{"formula": "NaCaAcCl6", "sg": "P-31c", "xc": "r²SCAN+rVV10", "ΔEf [eV/atom]": -2.63}
{"formula": "Cr3Ni12Ga", "sg": "P4/mmm", "xc": "DFT (r2SCAN)", "atomic volume [Å3/atom]": 11.0}
{"formula": "CsGeH", "sg": "P21/m", "xc": "r²SCAN+rVV10", "1s-projected electron count per H site in the occupied bands": 1.2, "hydrogen 1s band centre (filled states only, valence band top at zero) [eV]": -5.46}
{"formula": "BaAg5Cd", "sg": "I-4m2", "xc": "DFT (r2SCAN)", "barium electric field gradient (Vzz) [×10²¹ V/m²]": -3.35, "electric field gradient asymmetry η at the barium nucleus": 0.00, "unsigned quadrupole coupling constant (QCC) of Ba [MHz]": 19.1, "highest pure quadrupole resonance frequency of barium [MHz]": 9.55, "cadmium electric field gradient (Vzz) [×10²¹ V/m²]": -3.42, "electric field gradient asymmetry η at the cadmium nucleus": 0.00}